Within ωB97X-D3(BJ), the reactant adduct of the vapor-phase abstraction step TiI4 + GeH3 → TiI3 + GeH3I (doublet state) is found to have a d(Ti–I) for the bond broken by the reaction of 2.49 angstrom, a Mayer bond order of the Ti–I bond broken in the reaction of 1.31, a distance between the Ge and I atoms that become bonded in the reaction of 3.85 angstrom and a MBO(Ge–I) for the bond formed during the reaction of 0.04.
the gas-phase ligand exchange TiI4 + In(CH3)3 → Ti(CH3)I3 + In(CH3)2I was studied in ωB97X-D3(BJ), where its reacting Ti-I bond length in reactant 1 equals 2.49 angstrom, its Mayer's bond order for the reacting titanium-iodine bond in the first-listed reactant equals 1.33, its Hirshfeld charge q_Ti in reactant 1 equals 0.17 e, its bond distance d(In–C) (reactant 2, reacting bond) equals 2.15 angstrom, its Mayer bond index for the In-C bond that reacts in the second reactant equals 1.03 and its indium partial charge in reactant 2 (Hirshfeld scheme) equals 0.60 e.